According to DD-r²SCAN, the W–H complex (W_Hf–H_i) in HfZrO4 in Pc (ordered phase of the alloy, minimum-energy defect configuration at each q) (remark: not checked against measurements) has an acceptor level (0/1-) above Ev of 4.49 eV, a pressure derivative of the (0/-1) level position above the valence-band maximum of 31 meV/GPa and a pressure coefficient of the (0/-1) transition level relative to the conduction band, as depth below the CBM of -18 meV/GPa. According to r²SCAN+rVV10 with HSE06 band edges, a substitutional Cl impurity at the S site in 2H-MoS2 in P6_3/mmc (remark: this method missed its lab check) has a donor level (1+/0) above Ev of 0.99 eV and a donor level (1+/0) below Ec of 0.49 eV. At the r²SCAN with HSE06 band edges level, As on Si's site in beta-Si3N4 in P63/m (remark: the host's gap may be too narrow; this method missed its lab check) shows a transition level (1+/1-) above Ev of 3.11 eV and a transition level (1+/1-) below Ec of 2.66 eV. According to r²SCAN+rVV10, Sb adsorbed on free-standing monolayer 1T-ZrSe2 (remark: depends on the cell's size; such values missed their lab check) has an acceptor level (0/1-) above Ev of 0.90 eV, an acceptor level (0/1-) below Ec of -0.06 eV and a vacuum-aligned ε(0/-1) of -5.09 eV. According to r2SCAN, an interstitial Ir atom in alpha-GaN (total magnetic moment 1 μB for q = 0 and 0 μB for q = -1) (remark: this method missed its lab check) has an acceptor level (0/1-) above Ev of 2.03 eV and an acceptor level (0/1-) below Ec of 0.33 eV. According to r²SCAN with HSE06 band edges + a polaron self-interaction correction, a substitutional Bi impurity at the Pb site in tetragonal PbTiO3 in P4mm (remark: spin-orbit coupling matters here, and is left out; the host's gap is unsure; this method missed its lab check) has a donor level (1+/0) above Ev of 2.96 eV and a donor level (1+/0) below Ec of 0.10 eV. At the HSE06 level, a substitutional Co impurity at the Hf site in monoclinic HfO2 in P2_1/c (N↑ − N↓ equivalent to 2 μB at q = +1 and 3 μB at q = 0, higher-lying local minimum at q = 0) (remark: the same atoms are lower as another defect; the spin is unsure; a lower electronic state was found) shows a donor level (1+/0) above Ev of 0.76 eV and a donor level (1+/0) below Ec of 4.96 eV. At the HISS level, interstitial N in 4H-SiC in P63mc (net spin 0 μB at charge +1 and 1 μB at charge 0) (remark: this method missed its lab check) shows a donor level (1+/0) above Ev of 1.12 eV and a donor level (1+/0) below Ec of 2.56 eV. According to HSE06, an oxygen–zinc divacancy (V_O–V_Zn) in InGaZnO4 in P2/m (cation-ordered structure, lowest-energy configuration for each charge state) (remark: one charge is only metastable; not checked against measurements) has a donor level (1+/0) above Ev of 0.57 eV, a pressure derivative of the (+1/0) level position above the valence-band maximum of -9 meV/GPa and a pressure coefficient of the (+1/0) transition level relative to the conduction band, as depth below the CBM of 32 meV/GPa. At the HSE06 level, N substituting for Te beside an empty Te site in the other Te sublayer of an unsupported 2H-MoTe2 monolayer (remark: such values missed their lab check) shows a donor level (1+/0) above Ev of 0.46 eV, a donor level (1+/0) below Ec of 1.11 eV, a vacuum-aligned ε(+1/0) of -4.76 eV, an acceptor level (0/1-) above Ev of 1.06 eV, an acceptor level (0/1-) below Ec of 0.51 eV and a vacuum-aligned ε(0/-1) of -4.16 eV. According to r²SCAN with HSE06 band edges + a polaron self-interaction correction, a substitutional Gd impurity at the Al site in corundum (Al2O3) (remark: the host's gap may be too narrow; 4f levels left out) has a donor level (1+/0) above Ev of 1.27 eV and a donor level (1+/0) below Ec of 6.84 eV. At the HSE06 level, a substitutional Pd impurity at the Si site in Si2ON2 in Cmc2_1 (remark: less sure for a partly filled d or f shell; the host's gap may be too narrow) shows a donor level (1+/0) above Ev of 0.65 eV, a donor level (1+/0) below Ec of 5.95 eV, an acceptor level (0/1-) above Ev of 1.82 eV, an acceptor level (0/1-) below Ec of 4.77 eV, a double acceptor level (1-/2-) above Ev of 3.60 eV and a double acceptor level (1-/2-) below Ec of 3.00 eV. According to r2SCAN, the C–C complex (C_O–C_O) in bixbyite In2O3 in Ia-3 (lowest-energy structure taken separately for each charge) (remark: not checked against measurements) has a transition level (4+/2+) above Ev of 0.59 eV, a pressure derivative of the (+4/+2) level position above the valence-band maximum of -39 meV/GPa and a pressure coefficient of the (+4/+2) transition level relative to the conduction band, as depth below the CBM of 73 meV/GPa. At the HSE06 level, F on O's site next to N on O's site in MgO in Fm-3m (in its lowest form at each charge) (remark: the pair may not be bound; not checked against measurements) shows a double donor level (2+/1+) above Ev of 0.61 eV, a pressure derivative of the (+2/+1) level position above the valence-band maximum of -17 meV/GPa and a pressure coefficient of the (+2/+1) transition level relative to the conduction band, as depth below the CBM of 82 meV/GPa. According to HSE06, As on O's site in cubic Sc2O3 in Ia-3 (remark: the host's gap may be too narrow; not checked against measurements) has a transition level (3+/1+) above Ev of 2.72 eV, a transition level (3+/1+) below Ec of 3.00 eV, a transition level (1+/1-) above Ev of 3.64 eV and a transition level (1+/1-) below Ec of 2.08 eV. At the HSE06 level, Si on O's site in ZrO2 in P42/nmc (remark: an unsure finite-size correction; the host's gap may be too narrow) shows a transition level (6+/4+) above Ev of 4.55 eV and a transition level (6+/4+) below Ec of 1.18 eV. According to r²SCAN with HSE06 band edges, H on N's site in InAl7N8 in Cm (an ordered alloy, on the 4b site with 3 Al + 1 In neighbours at a mean 1.92 Å) (remark: the host's gap may be too narrow) has a transition level (2+/0) above Ev of 2.52 eV and a transition level (2+/0) below Ec of 2.01 eV. According to HSE06, an adatom of C on free-standing monolayer 1T-PtSe2 (remark: the same atoms are lower as another defect; such values missed their lab check) has a donor level (1+/0) above Ev of 0.57 eV, a donor level (1+/0) below Ec of 1.41 eV, a vacuum-aligned ε(+1/0) of -5.57 eV, an acceptor level (0/1-) above Ev of 1.65 eV, an acceptor level (0/1-) below Ec of 0.33 eV and a vacuum-aligned ε(0/-1) of -4.48 eV. According to DD-RSH-CAM, Hf on Ge's site in diamond-cubic Ge in Fd-3m (remark: an unsure finite-size correction; spin-orbit coupling matters here, and is left out; less sure for a partly filled d or f shell; a charge may not be stable; this method missed its lab check) has an acceptor level (0/1-) above Ev of 0.65 eV and an acceptor level (0/1-) below Ec of 0.06 eV. According to r2SCAN, a single N-for-O substitution in an amorphous oxide with cation composition In:Ga:Zn = 2:2:1 (at an O site with original In–O bond lengths of 2.05, 2.07 and 2.14 Å) (remark: a learned potential made the glass; not checked against measurements, and a related check on crystals missed; one site in one model) has a transition level (1+/1-) above Ev of 0.74 eV. According to r²SCAN with HSE06 band edges + a polaron self-interaction correction, a substitutional Zn impurity at the Mg site in rutile MgF2 in P4_2/mnm (remark: the host's gap may be too narrow) has a donor level (1+/0) above Ev of 2.14 eV and a donor level (1+/0) below Ec of 7.33 eV. According to r²SCAN+rVV10, In on B's site in free-standing monolayer h-BN (remark: the electrons may not be bound; such values missed their lab check) has a double acceptor level (1-/2-) above Ev of 5.64 eV and a vacuum-aligned ε(-1/-2) of -0.40 eV. According to DD-RSH-CAM, an interstitial Cr atom in anatase (TiO2) (remark: a lower state may be missing; less sure for a partly filled d or f shell; this method missed its lab check) has a transition level (4+/3+) above Ev of 2.24 eV, a transition level (4+/3+) below Ec of 2.42 eV, a triple donor level (3+/2+) above Ev of 3.84 eV and a triple donor level (3+/2+) below Ec of 0.82 eV. At the r²SCAN+rVV10 with HSE06 band edges level, an interstitial Ru atom in 2H-MoSe2 in P6_3/mmc (remark: a lower state may be missing; less sure for a partly filled d or f shell) shows an acceptor level (0/1-) above Ev of 0.82 eV and an acceptor level (0/1-) below Ec of 0.57 eV. According to r²SCAN+rVV10, Mn on Zr's site in free-standing monolayer 1T-ZrS2 (remark: the carrier is lower when delocalised; one charge is never the lowest in HSE06 (negative U); such values missed their lab check) has a double donor level (2+/1+) above Ev of 0.32 eV, a double donor level (2+/1+) below Ec of 1.22 eV, a vacuum-aligned ε(+2/+1) of -6.48 eV, a donor level (1+/0) above Ev of -0.84 eV, a donor level (1+/0) below Ec of 2.37 eV and a vacuum-aligned ε(+1/0) of -7.64 eV. According to DD-r²SCAN, an interstitial Cd atom in Si-I (N↑ − N↓ equivalent to 1 μB at q = +1 and 0 μB at q = 0, higher-lying local minimum at q = 0) (remark: one charge is never the lowest (negative U)) has a donor level (1+/0) above Ev of 0.87 eV and a donor level (1+/0) below Ec of 0.28 eV. According to HSE06, Na substituting for In in free-standing monolayer InSe (remark: the same atoms are lower as another defect; such values missed their lab check) has an acceptor level (0/1-) above Ev of 1.49 eV, an acceptor level (0/1-) below Ec of 0.78 eV and a vacuum-aligned ε(0/-1) of -4.94 eV. At the r²SCAN+rVV10 + spin-orbit coupling level, CO-for-Se substitution in a suspended 2H-WSe2 monolayer (remark: such values missed their lab check) shows an acceptor level (0/1-) above Ev of 0.76 eV, an acceptor level (0/1-) below Ec of 0.65 eV, a vacuum-aligned ε(0/-1) of -4.33 eV, a double acceptor level (1-/2-) above Ev of 1.94 eV, a double acceptor level (1-/2-) below Ec of -0.53 eV and a vacuum-aligned ε(-1/-2) of -3.15 eV. At the rev-vdW-DF2 level, P substituting for S in free-standing monolayer GaS (remark: such values missed their lab check) shows a donor level (1+/0) above Ev of -0.09 eV, a donor level (1+/0) below Ec of 2.52 eV, a vacuum-aligned ε(+1/0) of -6.54 eV, an acceptor level (0/1-) above Ev of 0.95 eV, an acceptor level (0/1-) below Ec of 1.48 eV and a vacuum-aligned ε(0/-1) of -5.49 eV. According to DD-RSH-CAM + a hydrogenic model with r²SCAN's band mass, a substitutional Cu impurity at the Sb site in tellurantimony (Sb2Te3) (remark: an unsure finite-size correction; spin-orbit coupling matters here, and is left out; less sure for a partly filled d or f shell; this method missed its lab check) has an acceptor level (0/1-) above Ev of 0.00 eV, an acceptor level (0/1-) below Ec of 0.28 eV, a double acceptor level (1-/2-) above Ev of 0.00 eV and a double acceptor level (1-/2-) below Ec of 0.28 eV. According to DD-r²SCAN, the B–vacancy complex (B_Ge–V_Si) in zinc-blende SiGe in F-43m (ordered-alloy cell, N↑ − N↓ equivalent to 2 μB with defect charge -1 and 1 μB with defect charge -2) (remark: the spin is unsure; the pair isn't bound at some charges) has a double acceptor level (1-/2-) above Ev of 0.86 eV and a double acceptor level (1-/2-) below Ec of 0.23 eV. According to DD-RSH-CAM, As on Al's site in AlSb in F-43m (remark: spin-orbit coupling matters here, and is left out) has a donor level (1+/0) above Ev of 0.69 eV and a donor level (1+/0) below Ec of 1.11 eV.